Calculated properties

Formula; Space group; Case; Method; Remark; Result
ordered In0.5Ga0.5As; -; gallium recoil atom, CuAu-ordered ZB, knock-on atom with 4 As neighbours, 144-atom box at 0 K, recoil direction [0.32 -1 -0.62], 23° off the nearest bond, undeflected path passing 1.0 Å from the As atom 2.3 Å ahead, single 24.8 eV recoil run; r²SCAN molecular dynamics; -; "recoil atom kinetic energy after 58.37 fs 4.57 eV; recoil atom kinetic energy after 87.13 fs 0.05 eV; recoil atom kinetic energy after 128.64 fs 0.25 eV; recoil atom kinetic energy after 194.22 fs 0.48 eV; recoil atom kinetic energy after 296.24 fs 0.31 eV; recoil atom kinetic energy after 436.59 fs 0.28 eV"
the gas-phase ligand exchange MoBr4 + BCl3 → MoBr3Cl + BBrCl2; -; -; PW6B95-D3(BJ) on a saddle from the learned potential OrbMol-v2; "not checked against measurements; DFT didn't confirm this saddle"; electronic energy of the step 1 of 2 transition state on the triplet surface relative to separated reactants 5.3 kJ mol⁻¹
amorphous indium-zinc oxide (2:1 In:Zn); -; "12 non-hydroxyl O atoms (those within 4 Å of the defect) at interstitial H (charge +1; as a hydroxyl; nearest metals Zn at 2.4 Å, Zn at 2.5 Å, In at 2.6 Å, Zn at 2.6 Å and Zn at 3.0 Å)"; r2SCAN; "not checked against measurements; a learned potential made the glass; without the cell's charged background, about 0.2 eV higher per unit of positive charge"; average initial-state O 1s BE shift vs. the same atoms in the defect-free cell 0.06 eV
Mo(110) with no preadsorbed species; -; band of the antisymmetric deformation of CH3 bonded to In (2 modes per cell) at the reacting site after the step InMe3 → InMe2* + Me*, 1.1 nm² supercell; r²SCAN+rVV10; "such values missed their lab check in r2SCAN+rVV10; the product may have lower forms"; "min. harmonic freq. in the band 1435 cm-1; highest harmonic normal-mode frequency within the band 1440 cm-1"
amorphous Si3N4 with 4.3 NH2 and 4.3 NH per nm²; -; "etch step (*N)2Si(OH)2 + H2O(g) + H2O(g) → (*N)Si(OH)3 + *NH + H2O(g) (H2O breaking the Si-N back bond, with a second H2O as the proton's relay; once the site has reacted with 1 H2O), at the Si that starts bonded to O at 1.65, O at 1.66, N at 1.74 and N at 1.74 Å, whose 1.74 Å bond breaks, 1.16 nm² cell"; rev-vdW-DF2//r²SCAN+rVV10; "not checked against measurements; its edge-sharing tetrahedra may be unusually reactive; one patch of a glass that a learned potential made; one site of one small amorphous model; the surface is metastable, as it has a lower form"; "energy of the separated products relative to the separated reactants -0.21 eV; reaction energy ΔE_r (free reactants to adsorbed products, desorption excluded) -0.56 eV"
α-cristobalite SiO2(101) with 4.9 single silanols per nm²; -; "reaction O-SiH2(NEt2)* + N2H4 → O-SiH2(NHNH2)* + HNEt2 (co-reactant's ligand exchange; following O-H* + SiH2(NEt2)2 → O-SiH2(NEt2)* + HNEt2; the grafted Si is bonded to one O of the surface), 1.63 nm² cell"; HSE06-D3(BJ)//r²SCAN+rVV10 with a ωB97M-V cluster correction; "r2SCAN+rVV10 missed its lab check on barriers; a higher saddle may lie on the way; the by-product is still bonded"; back-reaction barrier from the surface-bound products 0.10 eV
hydroxylated monoclinic HfO2 (-111) with terminal and bridging OH densities of 2.3 and 2.3 nm⁻² respectively; -; reaction O-H* + SiI4 → O-SiI3* + HI (first ligand exchange), 1.31 nm² surface cell; r²SCAN+rVV10; "includes a rearrangement of the surface; the reference surface relaxed to a lower form; the surface rearranged as it relaxed"; zero-point energy correction to the adsorption energy before reaction -0.01 eV
HBr on a GaN(10-10) slab terminated by one OH per top Ga atom and one H per top N atom; -; adsorbed as the whole molecule, 1.01 per square nanometre; r²SCAN+rVV10; at best metastable, as a reacted form is lower in r2SCAN+rVV10; "adsorption-induced deformation energy of the surface 0.05 eV; adsorbate distortion energy 0.00 eV; adsorbate-slab interaction energy, excluding deformation energies -0.37 eV; nonlocal vdW term of the adsorption energy -0.16 eV; change in zero-point energy upon adsorption 0.04 eV; highest harmonic wavenumber of the adsorbate 2574 cm-1"
bare a-Al2O3; -; one impact of a neutral 15 eV Ar atom, at normal incidence, lateral offsets 0.79 Å from O (0.6 Å down from the top) and 0.88 Å from Al (1.2 Å down from the top), surface at 0 K, at F_max on the projectile; r2SCAN; "not checked against measurements; one trajectory, not a mean; a learned potential made the glass"; potential energy relative to the slab at rest and the projectile at infinity 8.93 eV
amorphous gallium-zinc oxide (1:5 Ga:Zn); -; "Zn atom (bonded to 4 O; 3.88 Å from the defect) at interstitial H (charge -1; as H on metal; nearest metals Zn at 1.6 Å, Zn at 1.7 Å, Zn at 2.7 Å, Zn at 2.9 Å and Zn at 3.0 Å)"; r2SCAN; "not checked against measurements; a learned potential made the glass; usually not the lowest form at this charge; includes a lasting rearrangement of the glass; without the cell's charged background, about 0.2 eV higher per unit of positive charge; with the core hole its sign may differ"; "Zn 1s binding energy shift without final-state effects, relative to the Zn average in the defect-free film 0.11 eV; defect-induced initial-state shift in the Zn 1s binding energy of the same atom 0.03 eV"
excess fluorine atom in a-Al60Ti40; -; one cell, ground-state site, nearby Ti at 2.05, 2.05, 2.08 and 2.12 Å; r2SCAN; a learned potential made the glass; "Bader charge on F -0.87 e; approximate volume change per added F atom 7.9 Å^3; change in supercell magnetic moment upon F insertion -1.18 μB; largest displacement of any host atom (here Al) 0.40 Å"
amorphous In-Ga-Zn oxide (In:Ga:Zn = 2:1:3); -; O atom (bonded to 3 In and 1 Zn at 1.98 to 2.27 Å), defect-free, quenched sample 5; r²SCAN with semicore states; "such values missed their lab check; a learned potential made the glass"; ¹⁷O QCC (C_Q) -2.57 MHz
reaction N2H4* → 2 NH2* on Ru(0001) precovered with 1.3 hfac per nm²; -; 1.59 nm² cell, hfac: hexafluoroacetylacetonate; RPBE//rev-vdW-DF2; not checked against measurements; Δ_rE for separately adsorbed species -0.92 eV
shorted MFM stack of RhAl(110)/o-HfO2(001) (Pca21)/RhAl(110); -; 8 cation planes thick, CsCl-type RhAl strained to fit the film, abrupt single-domain model, polarization counted from cubic fluorite, polarized from bottom to top, with one O moved from the film's outermost layer into the electrode at the bottom interface, one per 79 Å², neutral cell, planes counted from the interface that the polarization points away from; r²SCAN+rVV10; "not checked against measurements; an electrode reconstructed"; "layer-resolved density of states at E_F for cation layer 1 0.060 per eV per cation; layer-resolved density of states at E_F for cation layer 2 0.0026 per eV per cation; layer-resolved density of states at E_F for cation layer 3 0.00017 per eV per cation; layer-resolved density of states at E_F for cation layer 4 1.5e-05 per eV per cation; layer-resolved density of states at E_F for cation layer 5 2.6e-05 per eV per cation; layer-resolved density of states at E_F for cation layer 6 0.00036 per eV per cation"
ordered ZnSe0.25S0.75; No. 215; Er_Zn defect, chemically ordered alloy; HSE06; -; "nearest-neighbour Er–S distance, charge state +1 2.57 Å; displacement of Er from the lattice site in charge state +1 0.06 Å"
NH2* → NH* + H* step on the (101) face of Al/Cu-terminated θ-CuAl2; -; -; optB88-vdW//rev-vdW-DF2; not checked against measurements; Δ_rE for separately adsorbed species -0.04 eV
cubic BP; -; Sr_B defect; r²SCAN with HSE06 band edges; "not converged with the cell's size; this method missed its lab check on levels"; zero-phonon line energy E_ZPL for capture of a hole by the defect with charge -1 1.17 eV
Si(100)-(2×1), with one NH2 and one H on each dimer, and every NH2 on the same side of the row; -; Ga atom (bonded to 3 C, and to N of the surface) of intact adsorbed GaMe3, coverage 0.85 per nm²; PBEsol ΔSCF on r²SCAN+rVV10 geometries; "its lab check passed, but had no case like this; its calibration, in a metal, may not carry over"; Ga 2p3/2 BE (vs. E_vac of the adsorbate-free surface, one-point calibration to experiment) 1120.10 eV
AlSb; -; Bi_Sb defect, using elemental reference phases for the atomic chemical potentials; r²SCAN+rVV10 with HSE06 band edges; not checked against measurements; "ΔH_f (E_F = E_VBM + E_g/2) 0.55 eV; stable charge state q at midgap E_F 0.00 e"
H-covered Ge(100)-(2×1) at 1 ML (one H per dimer atom); -; "reaction Ge-H* + Si2Cl6 → Ge-Si(SiCl3)Cl2* + HCl (ligand exchange on a hydrogen-ended surface; SiCl3 = trichlorosilyl), surface cell area 1.28 nm²"; HSE06-D3(BJ)//r²SCAN+rVV10; not checked against measurements; "E_ads of the unreacted molecule (negative = bound) -0.75 eV; overall reaction energy, from separated reactants to separated products -0.16 eV; reaction energy ΔE, separated reactants → separated products, at the most favorable site found -0.23 eV; E(adsorbed products) − E(separated reactants), before desorption -0.25 eV; E_des (product) 0.10 eV"
amorphous gallium-zinc oxide (1:1 Ga:Zn); -; Zn atom (bonded to 5 O at 1.99 to 2.47 Å), defect-free quenched configuration #7; r²SCAN with semicore states; "such values missed their lab check; a learned potential made the glass"; ⁶⁷Zn quadrupole coupling constant (C_Q) -21.7 MHz
[VOF4(H2O)]⁻ + H⁺ + e⁻ ⇌ [VF4(OH)(H2O)]⁻ couple in water; -; -; r²SCAN-D4/SMD//B3LYP-D4 with no outer waters; "the same calculation in ωB97M-V/SMD missed its lab check; the method's mean absolute error on like measurements is 0.26 V"; standard electrode potential vs SHE 0.08 V
ordered Hf0.5Zr0.5O2; No. 7; C_O-Ga_Hf complex, polar orthorhombic phase, Hf and Zr in alternate (001) planes, charge 0, spin 1/2, on the O site with 2 Hf and 1 Zr at a mean 2.11 Å, about C1 symmetry, nucleus: Zr with 7 O at 2.03 to 2.83 Å and 1 C at 2.31 Å, 2.31 Å from the atom with the most spin; r²SCAN on HSE06 geometries; this charge is never the stable one; "⁹¹Zr quadrupole coupling constant C_Q 23.1 MHz; N↑ − N↓ in the atom's Voronoi cell -0.004 electrons"
gaseous Se(vinyl); -; name: vinylselenium; binary-encounter-Bethe (BEB) theory on G0W0 levels//ωB97X-D3(BJ); not checked against measurements; "electron-impact total ionization cross section (TICS) at 70 eV 9.71 Å²; electron-impact total ionization cross section (TICS) at 100 eV 9.12 Å²; electron-impact total ionization cross section (TICS) at 200 eV 6.89 Å²; electron-impact total ionization cross section (TICS) at 500 eV 3.89 Å²; electron-impact total ionization cross section (TICS) at 1000 eV 2.32 Å²"
4H-SiC(0001) surface with 1 ML OH (one per outermost Si atom); -; ordered monolayer of the aminosilane C15H35NSi (O-H* + R-SiMe2(NMe2) → O-SiMe2R* + HNMe2, R = undecyl), 2.44 molecules per square nanometre, with 1 in the computational cell; BEEF-vdW on rev-vdW-DF2 geometries; "not checked against measurements; on the hexagonally stacked one of this polytype's two terraces"; monolayer formation energy per molecule from the uncoated substrate and the vapor (negative values favorable) -0.46 eV
wurtzite GaN co-doped with Ca (16.7% of cation sites) and Hf (16.7% of cation sites); -; (0001) thin film, -2% epitaxial strain, one Ga32Ca8Hf8N48 SQS supercell, lowest unconstrained path found for ferroelectric switching of 48 f.u.; r2SCAN; not checked against measurements; polarization reversal barrier 70.3 meV per formula unit
near-interface Ga vacancy in a pseudomorphic Al0.25Ga0.75N/GaN(0001) heterostructure; -; 1.6-Å depth in GaN relative to interface 2, (000-1) (N-polar) GaN face adjoining Al0.25Ga0.75N, bonded to 4 N atoms; HSE06; "one site in one model; the defect moves or rebonds away from this site; this method missed its lab check"; isotropic hyperfine coupling constant A_iso of the 14N nucleus with the most spin density, charge state +4 31.2 MHz
O_i near the a-La2O3/a-SiO2 interface; -; 2.0 Å into the amorphous SiO2 from interface 1, bonded to 1 La + 1 O + 1 Si at charge 0, bonded to 2 Si at charge -2, Fermi level at the VBM of amorphous La2O3, against O2 molecules; HSE06; "one site in one model; the defect moves or rebonds away from this site; its depth differs with its charge; not checked against measurements"; formation energy of the -1 charge state 3.18 eV
amorphous indium-zinc oxide (5:1 In:Zn); -; O atom (bonded to 2 In and 2 Zn at 2.03 to 2.25 Å) (the lower in coupling of 2 such), defect-free quenched configuration #5; r²SCAN with semicore states; "such values missed their lab check; a learned potential made the glass"; ¹⁷O QCC (C_Q) 2.25 MHz
a 6-layer stack of WSe2 in AbA BcB CaC AbA CaC AbA stacking; -; sites lettered from the bottom, anions in capitals; optB86b-vdW; "not checked against measurements; sensitive to the choice of valence shells"; interlayer binding energy per unit area per interface 24.85 meV/Å^2
Al(CH3)2Cl(ads) on Al3Ta(110) (Al-term., 8.6 CH3/nm² preadsorbed); -; 1.4 nm² surface supercell; optB88-vdW//rev-vdW-DF2; "the same calculation in rev-vdW-DF2 missed its lab check on clean surfaces; the layer has a lower arrangement that the search missed"; E_ad (negative = bound) -0.69 eV
ZnSe (F-43m) with In on 1.56% of the Zn sites (3.4×10²⁰ cm⁻³); -; periodic array of neutral dopants, at the undoped r2SCAN lattice, no spin-orbit coupling; r2SCAN; the same calculation in HSE06 missed its lab check; "shift of the absorption onset to higher energy on filling the rigid bands of the undoped host with as many electrons 0.953 eV; optical mass for the same number of electrons added to the frozen bands of the undoped host 0.300 m₀; unscreened ħω_p (undoped host, rigid bands, same electron concentration) 1.26 eV"